DFT results

We ran transition-state theory on r2SCAN+rVV10 on the reaction SiHCl3(g) → SiCl3* + H* (dissociative adsorption) at the two atoms of one dimer (bare Ge and bare Ge) on clean Si(001)-(2×1) (2.36 nm² cell) (remark: this method missed its lab check on barriers) and found that its log10 of the rate constant of crossing the barrier in s⁻¹ (from the adsorbed state, 800 °C) is 9.2 and its log10 of the rate constant of crossing the barrier in s⁻¹ (from the adsorbed state, 1000 °C) is 9.6.

We ran PBEsol on wurtzite AlN containing 8.33 at.% gadolinium relative to total cations ((0001) film at 0% biaxial strain, one quasi-random Al44Gd4N48 cell) (remark: not checked against measurements) and found that its longitudinal sound speed along c at open circuit is 9.28 km/s.

We ran DD-r2SCAN on interstitial C in monoclinic HfO2 [P21/c] (net spin 1 μB at charge +3 and 0 μB at charge +2, in a metastable form at charge +2) (remark: one charge is never the lowest (negative U); such values missed their lab check) and found that its vertical emission energy if radiative (electron capture at charge +3) is 1.74 eV and its vertical photoionization energy (electron release from charge +2) is 5.66 eV.

We ran transition-state theory on rev-vdW-DF2//r2SCAN+rVV10 on the reaction Mo(C6H6)2 → C12H11Mo* + H* (by C-H scission) at a full inhibitor layer of (dimethylamino)trimethylsilane (bound by SiMe3(NMe2) → SiC5H14N* + ½ H2; 2.0 per nm²) on pristine W(110) (1.48 nm² cell, gas at 10 Pa) (remark: not checked against measurements; a structure isn't fully relaxed; no path to this product was searched; the inhibitors move aside, over an unknown barrier; with estimated vibrations) and found that its log10 of the net rate per site in s⁻¹, ignoring competing reactions (150 °C) is -13.0, its log10 of the net rate per site in s⁻¹, ignoring competing reactions (250 °C) is -10.7 and its log10 of the net rate per site in s⁻¹, ignoring competing reactions (350 °C) is -9.0.

We ran r2SCAN on O at the coincidence-site-lattice interface Rh(111)/bcc Ta(110) (one solute atom per 0.75 nm², matched at 6:5 surface cells, rotated by 19.5°, Ta strained by -0.4% and -2.4%) (remark: not checked against measurements; an idealized interface, with no sites tried inside the Ta) and found that its segregation energy from an interstitial site in bulk Rh (negative if bound) (most stable site) is -4.64 eV.

We ran r2SCAN on niobium segregated at the Mo(001)∥TiN(001) coincidence interface (one solute atom per 0.79 nm², matched at 8:9 surface cells, rotated by 45°, TiN strained by -0.7% and -0.7%) (remark: not checked against measurements; an idealized interface, with no sites tried inside the TiN) and found that its segregation energy from a substitutional site in bulk Mo (negative if bound) (most stable site) is -0.58 eV.

We ran HSE06 on P on Pb's site in tetragonal PbTiO3 [P4mm] (remark: the host's gap is unsure; this method missed its lab check) and found that its transition level above valence band (+3/+1) is 1.43 eV, its transition level below conduction band (+3/+1) is 1.71 eV, its transition level above valence band (+1/0) is 2.75 eV and its transition level below conduction band (+1/0) is 0.40 eV.

We ran PBEsol ΔSCF on r2SCAN+rVV10 geometries on a C atom (in a molecule with no bond to the surface; bonded to 3 F and C; one of 2 alike) of intact adsorbed hexafluoroacetylacetone (enol) on hydroxylated α-Al2O3(0001) surface with 15.3 bridging OH groups per nm² (coverage 0.73 per nm²) (remark: not checked against measurements; at best metastable, as a reacted form is lower; less sure, as electrons probably drifted into a level that the hole pulls down) and found that its core-level C 1s binding-energy shift (relative to C bonded to 3 F and C in gaseous Hhfac, 1.32, 1.34, 1.35 and 1.54 Å from its heavy neighbours) is -1.14 eV.

When the detachment of one carbon atom from a C4* star to form CCC* and C* on TaSi2(10-12) with Si termination (star-C4: three bare carbon atoms around a fourth) is calculated with rev-vdW-DF2 (remark: the surface itself rearranges), the C-C distance in the transition state (breaking bond) is 1.96 Å, the magnitude of the transition state's imaginary frequency (rigid slab) is 414 cm-1, the net Bader charge on the adsorbate in the transition state is -4.77 e and the zero-point correction to the forward barrier is -0.07 eV.

We ran HSE06 on r2SCAN geometries on an O atom (bonded to 1 Ga and 3 Zn; 2.76 Å from the defect) at interstitial H (charge -1; as H on metal; nearest metals Zn at 1.7 Å, Zn at 1.8 Å, Zn at 2.4 Å, Zn at 2.6 Å and Zn at 2.6 Å) in amorphous mixed oxide of indium, gallium and zinc in the atomic proportions 1:1:4 (remark: such values missed their lab check; a learned potential made the glass; usually not the lowest form at this charge) and found that its quadrupole coupling C_Q of ¹⁷O is 2.46 MHz.

We ran r2SCAN on an O atom (bonded to 4 In; 3.26 Å from the defect) at interstitial H (charge -1; as a hydroxyl; nearest metals In at 2.4 Å, In at 2.6 Å, In at 2.7 Å, In at 2.8 Å and Ga at 3.1 Å) in indium gallium oxide (amorphous, 2 In per 1 Ga) (remark: not checked against measurements; a learned potential made the glass; metals trap two of the electrons, and in HSE06 such forms are almost never as stable as charge +1; without the cell's charged background, about 0.2 eV higher per unit of positive charge; with the core hole its sign may differ) and found that its initial-state O 1s binding-energy shift (relative to its element's mean in the defect-free film) is -0.12 eV and its initial-state O 1s binding-energy shift (relative to the same atom without the defect) is 0.09 eV.

When the reaction Si-H* + GeH4 → Si-GeH3* + H2 on Si(110), with one H on each top Si atom (1.25 nm² cell, gas at 10 Pa) is calculated with transition-state theory on r2SCAN+rVV10 (remark: this method missed its lab check on sticking probabilities), the Arrhenius activation energy of the reaction from the adsorbed state (250 °C) is 2.33 eV, the log10 of the prefactor of the reaction from the adsorbed state in s⁻¹ (250 °C) is 11.8, the log10 of the rate constant of the reaction from the adsorbed state in s⁻¹ (250 °C) is -10.6 and the log10 of the reaction probability per collision (250 °C) is -23.9.

When vacancy-compensated Bi-doped HfO2 (monoclinic, P21/c) with 6.25% Bi on cation sites and 1.56% vacancies on O sites (stress-free, one quasi-random Hf30Bi2O63 cell) is calculated with LDA, the mean static permittivity (at fixed strain) is 18.3, the lowest principal static permittivity (at fixed strain) is 15.2, the middle principal static permittivity (at fixed strain) is 19.1 and the highest principal static permittivity (at fixed strain) is 20.5.

When the gas-phase reaction Hf(MeCp)Et3 → Hf(MeCp)HEt2 + C2H4 is calculated with CCSD(T)//PBE0-D3(BJ) (remark: not checked against measurements), the reaction enthalpy at 298 K is 113.4 kJ/mol.

We ran binary-encounter-Bethe (BEB) theory on Hartree-Fock orbitals with an ωB97M-V threshold on gaseous SnCl2(OH)2 (name: dichlorodihydroxotin) (remark: not checked against measurements) and found that its electron-impact ionization rate coefficient (Maxwellian electrons, kT = 2 eV) is 1.1e-16 m³/s, its electron-impact ionization rate coefficient (Maxwellian electrons, kT = 3 eV) is 1.3e-15 m³/s, its electron-impact ionization rate coefficient (Maxwellian electrons, kT = 5 eV) is 1.2e-14 m³/s and its electron-impact ionization rate coefficient (Maxwellian electrons, kT = 10 eV) is 7.2e-14 m³/s.

When CH3CH(CH3)CH3 adsorbed on Ru(10-11) is calculated with rev-vdW-DF2 (remark: this method missed its lab check on binding energies), the harmonic free energy of adsorption at 10 Pa (200 °C) is 0.51 eV, the harmonic free energy of adsorption at 10 Pa (300 °C) is 0.73 eV and the harmonic free energy of adsorption at 10 Pa (400 °C) is 0.95 eV.